Computed values

HSE run on YBi(AsO4)2 (I-4m2), (110) surface, ending in 2 O over YAs, from the bulk band edges finished: electron affinity = 3.25 eV
r²SCAN run on BaBiO₂Cl (Cmcm), (101) facet, terminated by 0.5 Cl (out of BaBiCl), with O, BaBiCl₀.₅ (out of BaBiCl) and O beneath, from the bulk band edges finished: electron affinity = 2.25 eV
HSE run on TaPtAl (F4̄3m), (110) facet, TaPtAl-terminated, with TaPtAl beneath, from the bulk band edges finished: electron affinity = 3.84 eV
HSE run on HgZnTe₂ (Pmc2₁), (100) facet, HgTe-terminated, with ZnTe beneath, from the bulk band edges finished: electron affinity = 4.25 eV
r2SCAN+U run on RbVO(PO₄) (P2₁2₁2₁), (010) facet, O-terminated, with P, 2 O and O beneath, from the bulk band edges finished: electron affinity = 4.74 eV
r2SCAN+U run on NaMn₂H₂Si₃BO₁₁ (P1̄), (011̄) facet, O-terminated, with H (out of HO), O, H, O (out of HO) and SiO beneath, from the bulk band edges finished: electron affinity = 3.23 eV
HSE run on Ba₂CuWO₆ (I4/mmm), (001) facet, terminated by a half-occupied layer of Ba, with O beneath, from the bulk band edges finished: electron affinity = 0.51 eV
r²SCAN run on CaYCuS₃ (Cmcm), (011) facet, Cu-terminated, with S beneath, from the bulk band edges finished: electron affinity = 4.35 eV